DFT results

amorphous Ga-Zn-O with Ga:Zn = 2:1, H atom (of a hydroxyl; nearest O at 1.008 and 1.65 Å; its O has Ga at 2.00 Å (which has 4 O), Zn at 2.01 Å (4 O), Ga at 2.19 Å (3 O)) at interstitial H (charge -1; as a hydroxyl; nearest metals Ga at 2.5 Å, Zn at 2.5 Å, Ga at 2.5 Å, Ga at 2.7 Å and Ga at 2.8 Å); r²SCAN (remark: such values missed their lab check, which had only other elements; a learned potential made the glass; metals trap two of the electrons); quadrupole coupling C_Q of ²H 0.176 MHz; field-gradient asymmetry η 0.09